Simulation summary

B3 AlSb; r2SCAN+rVV10; BTE-calculated LTC along the a axis at 300 K using r2SCAN 56.39 W/m-K; b-axis κl at T = 300 K obtained by solving the BTE with the r²SCAN functional 56.39 W/m-K; phonon thermal conductivity along the c axis at 300 K from r2SCAN Boltzmann transport calculations 56.39 W/m-K; r2SCAN BTE mean free path Λ50 at 50% thermal conductivity accumulation at 300 K 326.6 nm; mean κ_lat at 300 K with no phonon–isotope scattering (r2SCAN phonon BTE) 58.80 W/m-K; 4ph scattering rate Γ_4ph normalised by the total rate for heat-carrying modes at 300 K (BTE with r2SCAN force constants) 21.0 %; vs measured: thermal conductivity 0.56 W/(cm K) (zincblende, polycrystal, 300 K, large grain), thermal conductivity 0.59 W/(cm K) (298 K)
trigonal MgZn₄S₅ (#156); r2SCAN; BTE-calculated LTC along the a axis at 300 K using r2SCAN 22.89 W/m-K; b-axis κl at T = 300 K obtained by solving the BTE with the r²SCAN functional 22.89 W/m-K; phonon thermal conductivity along the c axis at 300 K from r2SCAN Boltzmann transport calculations 13.04 W/m-K; r2SCAN BTE mean free path Λ50 at 50% thermal conductivity accumulation at 300 K 246.3 nm; mean κ_lat at 300 K with no phonon–isotope scattering (r2SCAN phonon BTE) 20.58 W/m-K; 4ph scattering rate Γ_4ph normalised by the total rate for heat-carrying modes at 300 K (BTE with r2SCAN force constants) 12.0 %
monoclinic Tl₂LuSc₅Te₁₀ (#12); r2SCAN; BTE-calculated LTC along the a axis at 300 K using r2SCAN 0.26 W/m-K; b-axis κl at T = 300 K obtained by solving the BTE with the r²SCAN functional 0.63 W/m-K; phonon thermal conductivity along the c axis at 300 K from r2SCAN Boltzmann transport calculations 0.30 W/m-K; r2SCAN BTE mean free path Λ50 at 50% thermal conductivity accumulation at 300 K 2.2 nm; mean κ_lat at 300 K with no phonon–isotope scattering (r2SCAN phonon BTE) 0.41 W/m-K; 4ph scattering rate Γ_4ph normalised by the total rate for heat-carrying modes at 300 K (BTE with r2SCAN force constants) 19.7 %
monoclinic Ba₃Ru₂O₁₀ (#8); r2SCAN (remark: without scattering by spins); BTE-calculated LTC along the a axis at 300 K using r2SCAN 0.66 W/m-K; b-axis κl at T = 300 K obtained by solving the BTE with the r²SCAN functional 0.58 W/m-K; phonon thermal conductivity along the c axis at 300 K from r2SCAN Boltzmann transport calculations 0.62 W/m-K; mean κ_lat at 300 K with no phonon–isotope scattering (r2SCAN phonon BTE) 0.62 W/m-K; r2SCAN Boltzmann-transport lattice thermal conductivity κl along the best-conducting direction at 300 K 0.66 W/m-K
Ca2Mg(CO3)3 (P-3c1); r2SCAN; BTE-calculated LTC along the a axis at 300 K using r2SCAN 3.29 W/m-K; b-axis κl at T = 300 K obtained by solving the BTE with the r²SCAN functional 3.29 W/m-K; phonon thermal conductivity along the c axis at 300 K from r2SCAN Boltzmann transport calculations 3.07 W/m-K; r2SCAN BTE mean free path Λ50 at 50% thermal conductivity accumulation at 300 K 16.0 nm; mean κ_lat at 300 K with no phonon–isotope scattering (r2SCAN phonon BTE) 3.26 W/m-K; 4ph scattering rate Γ_4ph normalised by the total rate for heat-carrying modes at 300 K (BTE with r2SCAN force constants) 24.0 %
rhombohedral Sc₂₅Pt₄Au₂₁Sn₂₁Sb₄ (#160); r2SCAN+rVV10; BTE-calculated LTC along the a axis at 300 K using r2SCAN 7.69 W/m-K; b-axis κl at T = 300 K obtained by solving the BTE with the r²SCAN functional 7.69 W/m-K; phonon thermal conductivity along the c axis at 300 K from r2SCAN Boltzmann transport calculations 8.83 W/m-K; r2SCAN BTE mean free path Λ50 at 50% thermal conductivity accumulation at 300 K 187.8 nm; mean κ_lat at 300 K with no phonon–isotope scattering (r2SCAN phonon BTE) 8.10 W/m-K; 4ph scattering rate Γ_4ph normalised by the total rate for heat-carrying modes at 300 K (BTE with r2SCAN force constants) 3.6 %
Y2VO4(AsO4) (I-4m2); r2SCAN; BTE-calculated LTC along the a axis at 300 K using r2SCAN 8.47 W/m-K; b-axis κl at T = 300 K obtained by solving the BTE with the r²SCAN functional 8.47 W/m-K; phonon thermal conductivity along the c axis at 300 K from r2SCAN Boltzmann transport calculations 11.84 W/m-K; r2SCAN BTE mean free path Λ50 at 50% thermal conductivity accumulation at 300 K 34.1 nm; mean κ_lat at 300 K with no phonon–isotope scattering (r2SCAN phonon BTE) 9.61 W/m-K; 4ph scattering rate Γ_4ph normalised by the total rate for heat-carrying modes at 300 K (BTE with r2SCAN force constants) 5.8 %
monoclinic Ga₂Te₅ (#14); r2SCAN+rVV10; BTE-calculated LTC along the a axis at 300 K using r2SCAN 2.85 W/m-K; b-axis κl at T = 300 K obtained by solving the BTE with the r²SCAN functional 2.28 W/m-K; phonon thermal conductivity along the c axis at 300 K from r2SCAN Boltzmann transport calculations 1.20 W/m-K; r2SCAN BTE mean free path Λ50 at 50% thermal conductivity accumulation at 300 K 35.1 nm; mean κ_lat at 300 K with no phonon–isotope scattering (r2SCAN phonon BTE) 2.08 W/m-K; 4ph scattering rate Γ_4ph normalised by the total rate for heat-carrying modes at 300 K (BTE with r2SCAN force constants) 9.5 %
monoclinic CdSb₂ (#14); r2SCAN+rVV10; BTE-calculated LTC along the a axis at 300 K using r2SCAN 2.43 W/m-K; b-axis κl at T = 300 K obtained by solving the BTE with the r²SCAN functional 2.17 W/m-K; phonon thermal conductivity along the c axis at 300 K from r2SCAN Boltzmann transport calculations 3.23 W/m-K; r2SCAN BTE mean free path Λ50 at 50% thermal conductivity accumulation at 300 K 120.2 nm; mean κ_lat at 300 K with no phonon–isotope scattering (r2SCAN phonon BTE) 2.61 W/m-K; 4ph scattering rate Γ_4ph normalised by the total rate for heat-carrying modes at 300 K (BTE with r2SCAN force constants) 15.0 %
cubic MgSc₂O₄ (#227); r2SCAN; BTE-calculated LTC along the a axis at 300 K using r2SCAN 23.13 W/m-K; b-axis κl at T = 300 K obtained by solving the BTE with the r²SCAN functional 23.13 W/m-K; phonon thermal conductivity along the c axis at 300 K from r2SCAN Boltzmann transport calculations 23.13 W/m-K; r2SCAN BTE mean free path Λ50 at 50% thermal conductivity accumulation at 300 K 113.8 nm; mean κ_lat at 300 K with no phonon–isotope scattering (r2SCAN phonon BTE) 23.30 W/m-K; 4ph scattering rate Γ_4ph normalised by the total rate for heat-carrying modes at 300 K (BTE with r2SCAN force constants) 3.3 %
In7AlP8 (F-43m); r2SCAN+rVV10; BTE-calculated LTC along the a axis at 300 K using r2SCAN 35.41 W/m-K; b-axis κl at T = 300 K obtained by solving the BTE with the r²SCAN functional 35.41 W/m-K; phonon thermal conductivity along the c axis at 300 K from r2SCAN Boltzmann transport calculations 35.41 W/m-K; r2SCAN BTE mean free path Λ50 at 50% thermal conductivity accumulation at 300 K 491.4 nm; mean κ_lat at 300 K with no phonon–isotope scattering (r2SCAN phonon BTE) 35.79 W/m-K; 4ph scattering rate Γ_4ph normalised by the total rate for heat-carrying modes at 300 K (BTE with r2SCAN force constants) 18.0 %
monoclinic Hf(TeO₃)₂ (#14); r2SCAN+rVV10; BTE-calculated LTC along the a axis at 300 K using r2SCAN 1.96 W/m-K; b-axis κl at T = 300 K obtained by solving the BTE with the r²SCAN functional 1.89 W/m-K; phonon thermal conductivity along the c axis at 300 K from r2SCAN Boltzmann transport calculations 1.48 W/m-K; r2SCAN BTE mean free path Λ50 at 50% thermal conductivity accumulation at 300 K 20.6 nm; mean κ_lat at 300 K with no phonon–isotope scattering (r2SCAN phonon BTE) 1.79 W/m-K; 4ph scattering rate Γ_4ph normalised by the total rate for heat-carrying modes at 300 K (BTE with r2SCAN force constants) 11.0 %
Zn2GeSiN4 (P21); r2SCAN; BTE-calculated LTC along the a axis at 300 K using r2SCAN 43.90 W/m-K; b-axis κl at T = 300 K obtained by solving the BTE with the r²SCAN functional 53.07 W/m-K; phonon thermal conductivity along the c axis at 300 K from r2SCAN Boltzmann transport calculations 46.09 W/m-K; r2SCAN BTE mean free path Λ50 at 50% thermal conductivity accumulation at 300 K 524.3 nm; mean κ_lat at 300 K with no phonon–isotope scattering (r2SCAN phonon BTE) 50.28 W/m-K; 4ph scattering rate Γ_4ph normalised by the total rate for heat-carrying modes at 300 K (BTE with r2SCAN force constants) 3.5 %
hexagonal LiGa₃SnP₄ (#186); r2SCAN+rVV10; BTE-calculated LTC along the a axis at 300 K using r2SCAN 21.14 W/m-K; b-axis κl at T = 300 K obtained by solving the BTE with the r²SCAN functional 21.14 W/m-K; phonon thermal conductivity along the c axis at 300 K from r2SCAN Boltzmann transport calculations 5.41 W/m-K; r2SCAN BTE mean free path Λ50 at 50% thermal conductivity accumulation at 300 K 103.0 nm; mean κ_lat at 300 K with no phonon–isotope scattering (r2SCAN phonon BTE) 16.80 W/m-K; 4ph scattering rate Γ_4ph normalised by the total rate for heat-carrying modes at 300 K (BTE with r2SCAN force constants) 9.2 %
phenacite-type Ge₃N₄; r2SCAN; BTE-calculated LTC along the a axis at 300 K using r2SCAN 38.96 W/m-K; b-axis κl at T = 300 K obtained by solving the BTE with the r²SCAN functional 38.96 W/m-K; phonon thermal conductivity along the c axis at 300 K from r2SCAN Boltzmann transport calculations 104.31 W/m-K; r2SCAN BTE mean free path Λ50 at 50% thermal conductivity accumulation at 300 K 92.0 nm; mean κ_lat at 300 K with no phonon–isotope scattering (r2SCAN phonon BTE) 70.32 W/m-K; 4ph scattering rate Γ_4ph normalised by the total rate for heat-carrying modes at 300 K (BTE with r2SCAN force constants) 6.0 %
tetragonal Li₃Be₃As₂P (#129); r2SCAN; BTE-calculated LTC along the a axis at 300 K using r2SCAN 8.56 W/m-K; b-axis κl at T = 300 K obtained by solving the BTE with the r²SCAN functional 8.56 W/m-K; phonon thermal conductivity along the c axis at 300 K from r2SCAN Boltzmann transport calculations 2.65 W/m-K; r2SCAN BTE mean free path Λ50 at 50% thermal conductivity accumulation at 300 K 16.2 nm; mean κ_lat at 300 K with no phonon–isotope scattering (r2SCAN phonon BTE) 6.63 W/m-K; 4ph scattering rate Γ_4ph normalised by the total rate for heat-carrying modes at 300 K (BTE with r2SCAN force constants) 9.2 %
orthorhombic Cs₃YBiSb (#49); r2SCAN; BTE-calculated LTC along the a axis at 300 K using r2SCAN 0.32 W/m-K; b-axis κl at T = 300 K obtained by solving the BTE with the r²SCAN functional 0.27 W/m-K; phonon thermal conductivity along the c axis at 300 K from r2SCAN Boltzmann transport calculations 0.62 W/m-K; r2SCAN BTE mean free path Λ50 at 50% thermal conductivity accumulation at 300 K 9.5 nm; mean κ_lat at 300 K with no phonon–isotope scattering (r2SCAN phonon BTE) 0.40 W/m-K; 4ph scattering rate Γ_4ph normalised by the total rate for heat-carrying modes at 300 K (BTE with r2SCAN force constants) 12.5 %
ZnAl2O4 spinel (Fd-3m); r2SCAN; BTE-calculated LTC along the a axis at 300 K using r2SCAN 29.10 W/m-K; b-axis κl at T = 300 K obtained by solving the BTE with the r²SCAN functional 29.10 W/m-K; phonon thermal conductivity along the c axis at 300 K from r2SCAN Boltzmann transport calculations 29.10 W/m-K; r2SCAN BTE mean free path Λ50 at 50% thermal conductivity accumulation at 300 K 108.3 nm; mean κ_lat at 300 K with no phonon–isotope scattering (r2SCAN phonon BTE) 29.94 W/m-K; 4ph scattering rate Γ_4ph normalised by the total rate for heat-carrying modes at 300 K (BTE with r2SCAN force constants) 3.0 %; vs measured: thermal conductivity 27.3 W/(m K) (ceramic, 97.0% dense, xenon flash)
hexagonal ThNiSn (#186); r2SCAN; BTE-calculated LTC along the a axis at 300 K using r2SCAN 2.41 W/m-K; b-axis κl at T = 300 K obtained by solving the BTE with the r²SCAN functional 2.41 W/m-K; phonon thermal conductivity along the c axis at 300 K from r2SCAN Boltzmann transport calculations 2.24 W/m-K; r2SCAN BTE mean free path Λ50 at 50% thermal conductivity accumulation at 300 K 24.2 nm; mean κ_lat at 300 K with no phonon–isotope scattering (r2SCAN phonon BTE) 2.37 W/m-K; 4ph scattering rate Γ_4ph normalised by the total rate for heat-carrying modes at 300 K (BTE with r2SCAN force constants) 6.0 %
Pb2O3 (P21/c); r2SCAN; BTE-calculated LTC along the a axis at 300 K using r2SCAN 1.79 W/m-K; b-axis κl at T = 300 K obtained by solving the BTE with the r²SCAN functional 2.14 W/m-K; phonon thermal conductivity along the c axis at 300 K from r2SCAN Boltzmann transport calculations 2.06 W/m-K; r2SCAN BTE mean free path Λ50 at 50% thermal conductivity accumulation at 300 K 17.4 nm; mean κ_lat at 300 K with no phonon–isotope scattering (r2SCAN phonon BTE) 1.99 W/m-K; 4ph scattering rate Γ_4ph normalised by the total rate for heat-carrying modes at 300 K (BTE with r2SCAN force constants) 8.5 %
beta-SeO₂; r2SCAN+rVV10; BTE-calculated LTC along the a axis at 300 K using r2SCAN 3.33 W/m-K; b-axis κl at T = 300 K obtained by solving the BTE with the r²SCAN functional 1.28 W/m-K; phonon thermal conductivity along the c axis at 300 K from r2SCAN Boltzmann transport calculations 1.06 W/m-K; r2SCAN BTE mean free path Λ50 at 50% thermal conductivity accumulation at 300 K 3.0 nm; mean κ_lat at 300 K with no phonon–isotope scattering (r2SCAN phonon BTE) 1.90 W/m-K; 4ph scattering rate Γ_4ph normalised by the total rate for heat-carrying modes at 300 K (BTE with r2SCAN force constants) 26.0 %
monoclinic Nd₂MgSnO₆ (#14); r2SCAN; BTE-calculated LTC along the a axis at 300 K using r2SCAN 5.37 W/m-K; b-axis κl at T = 300 K obtained by solving the BTE with the r²SCAN functional 4.62 W/m-K; phonon thermal conductivity along the c axis at 300 K from r2SCAN Boltzmann transport calculations 5.31 W/m-K; r2SCAN BTE mean free path Λ50 at 50% thermal conductivity accumulation at 300 K 67.1 nm; mean κ_lat at 300 K with no phonon–isotope scattering (r2SCAN phonon BTE) 5.16 W/m-K; 4ph scattering rate Γ_4ph normalised by the total rate for heat-carrying modes at 300 K (BTE with r2SCAN force constants) 6.0 %
monoclinic Ca₂Ti₃O₈ (#12); r2SCAN; BTE-calculated LTC along the a axis at 300 K using r2SCAN 2.93 W/m-K; b-axis κl at T = 300 K obtained by solving the BTE with the r²SCAN functional 3.11 W/m-K; phonon thermal conductivity along the c axis at 300 K from r2SCAN Boltzmann transport calculations 3.66 W/m-K; r2SCAN BTE mean free path Λ50 at 50% thermal conductivity accumulation at 300 K 22.4 nm; mean κ_lat at 300 K with no phonon–isotope scattering (r2SCAN phonon BTE) 3.19 W/m-K; 4ph scattering rate Γ_4ph normalised by the total rate for heat-carrying modes at 300 K (BTE with r2SCAN force constants) 18.7 %
orthorhombic AgGaO₂ (#33); r2SCAN; BTE-calculated LTC along the a axis at 300 K using r2SCAN 0.75 W/m-K; b-axis κl at T = 300 K obtained by solving the BTE with the r²SCAN functional 1.03 W/m-K; phonon thermal conductivity along the c axis at 300 K from r2SCAN Boltzmann transport calculations 0.89 W/m-K; r2SCAN BTE mean free path Λ50 at 50% thermal conductivity accumulation at 300 K 2.2 nm; mean κ_lat at 300 K with no phonon–isotope scattering (r2SCAN phonon BTE) 0.89 W/m-K; 4ph scattering rate Γ_4ph normalised by the total rate for heat-carrying modes at 300 K (BTE with r2SCAN force constants) 32.2 %
tetragonal Mg₁₄CdZnO₁₆ (#123); r2SCAN; BTE-calculated LTC along the a axis at 300 K using r2SCAN 15.60 W/m-K; b-axis κl at T = 300 K obtained by solving the BTE with the r²SCAN functional 15.60 W/m-K; phonon thermal conductivity along the c axis at 300 K from r2SCAN Boltzmann transport calculations 15.94 W/m-K; r2SCAN BTE mean free path Λ50 at 50% thermal conductivity accumulation at 300 K 163.5 nm; mean κ_lat at 300 K with no phonon–isotope scattering (r2SCAN phonon BTE) 16.21 W/m-K; 4ph scattering rate Γ_4ph normalised by the total rate for heat-carrying modes at 300 K (BTE with r2SCAN force constants) 4.5 %
Zn3TeSe2 (Cc); r2SCAN+rVV10; BTE-calculated LTC along the a axis at 300 K using r2SCAN 11.70 W/m-K; b-axis κl at T = 300 K obtained by solving the BTE with the r²SCAN functional 10.34 W/m-K; phonon thermal conductivity along the c axis at 300 K from r2SCAN Boltzmann transport calculations 11.75 W/m-K; r2SCAN BTE mean free path Λ50 at 50% thermal conductivity accumulation at 300 K 137.1 nm; mean κ_lat at 300 K with no phonon–isotope scattering (r2SCAN phonon BTE) 11.60 W/m-K; 4ph scattering rate Γ_4ph normalised by the total rate for heat-carrying modes at 300 K (BTE with r2SCAN force constants) 15.0 %
orthorhombic Ca₃Hg₃Sb₄ (#36); r2SCAN (remark: without scattering by electrons; metallic, and in good metals electrons carry most of the heat; the lattice part leaves out scattering by electrons, so may be too high); BTE-calculated LTC along the a axis at 300 K using r2SCAN 0.29 W/m-K; b-axis κl at T = 300 K obtained by solving the BTE with the r²SCAN functional 0.25 W/m-K; phonon thermal conductivity along the c axis at 300 K from r2SCAN Boltzmann transport calculations 0.39 W/m-K; mean κ_lat at 300 K with no phonon–isotope scattering (r2SCAN phonon BTE) 0.31 W/m-K; r2SCAN Boltzmann-transport lattice thermal conductivity κl along the best-conducting direction at 300 K 0.39 W/m-K
half-Heusler LiAlSi; r2SCAN; BTE-calculated LTC along the a axis at 300 K using r2SCAN 20.19 W/m-K; b-axis κl at T = 300 K obtained by solving the BTE with the r²SCAN functional 20.19 W/m-K; phonon thermal conductivity along the c axis at 300 K from r2SCAN Boltzmann transport calculations 20.19 W/m-K; r2SCAN BTE mean free path Λ50 at 50% thermal conductivity accumulation at 300 K 34.9 nm; mean κ_lat at 300 K with no phonon–isotope scattering (r2SCAN phonon BTE) 20.75 W/m-K; 4ph scattering rate Γ_4ph normalised by the total rate for heat-carrying modes at 300 K (BTE with r2SCAN force constants) 5.0 %
triclinic SnGe₅Si₄ (#1); r2SCAN; BTE-calculated LTC along the a axis at 300 K using r2SCAN 25.68 W/m-K; b-axis κl at T = 300 K obtained by solving the BTE with the r²SCAN functional 25.50 W/m-K; phonon thermal conductivity along the c axis at 300 K from r2SCAN Boltzmann transport calculations 26.16 W/m-K; r2SCAN BTE mean free path Λ50 at 50% thermal conductivity accumulation at 300 K 661.1 nm; mean κ_lat at 300 K with no phonon–isotope scattering (r2SCAN phonon BTE) 28.22 W/m-K; 4ph scattering rate Γ_4ph normalised by the total rate for heat-carrying modes at 300 K (BTE with r2SCAN force constants) 5.3 %
Ca6FeN5 (R3c); r2SCAN (remark: without scattering by electrons or spins; metallic, and in good metals electrons carry most of the heat; the lattice part leaves out scattering by electrons, so may be too high); BTE-calculated LTC along the a axis at 300 K using r2SCAN 1.57 W/m-K; b-axis κl at T = 300 K obtained by solving the BTE with the r²SCAN functional 1.57 W/m-K; phonon thermal conductivity along the c axis at 300 K from r2SCAN Boltzmann transport calculations 1.61 W/m-K; mean κ_lat at 300 K with no phonon–isotope scattering (r2SCAN phonon BTE) 1.59 W/m-K; r2SCAN Boltzmann-transport lattice thermal conductivity κl along the best-conducting direction at 300 K 1.61 W/m-K
rhombohedral Cu₃Au₃Ta₂Se₈ (#160); r2SCAN; BTE-calculated LTC along the a axis at 300 K using r2SCAN 0.66 W/m-K; b-axis κl at T = 300 K obtained by solving the BTE with the r²SCAN functional 0.66 W/m-K; phonon thermal conductivity along the c axis at 300 K from r2SCAN Boltzmann transport calculations 0.33 W/m-K; r2SCAN BTE mean free path Λ50 at 50% thermal conductivity accumulation at 300 K 27.7 nm; mean κ_lat at 300 K with no phonon–isotope scattering (r2SCAN phonon BTE) 0.55 W/m-K; 4ph scattering rate Γ_4ph normalised by the total rate for heat-carrying modes at 300 K (BTE with r2SCAN force constants) 25.1 %
orthorhombic SnGeO₄ (#65); r2SCAN; BTE-calculated LTC along the a axis at 300 K using r2SCAN 35.41 W/m-K; b-axis κl at T = 300 K obtained by solving the BTE with the r²SCAN functional 25.78 W/m-K; phonon thermal conductivity along the c axis at 300 K from r2SCAN Boltzmann transport calculations 38.52 W/m-K; r2SCAN BTE mean free path Λ50 at 50% thermal conductivity accumulation at 300 K 67.5 nm; mean κ_lat at 300 K with no phonon–isotope scattering (r2SCAN phonon BTE) 34.54 W/m-K; 4ph scattering rate Γ_4ph normalised by the total rate for heat-carrying modes at 300 K (BTE with r2SCAN force constants) 4.0 %